C$_{12}$H$_{10}$N$_{2}$O$_{3}$ (P$\bar{1}$) / r²SCAN with spin–orbit coupling / valence-band spin splitting 0.00 meV / VB spin-splitting coefficient α 0.00 eV Å / energy separation of the spin-split conduction bands 0.00 meV / conduction-band spin-splitting coefficient α 0.00 eV Å
HfNb$_{4}$S$_{8}$ (P6$_{3}$/mmc) / r²SCAN with spin–orbit coupling / valence-band spin splitting 0.00 meV / VB spin-splitting coefficient α 0.00 eV Å / energy separation of the spin-split conduction bands 0.00 meV / conduction-band spin-splitting coefficient α 0.00 eV Å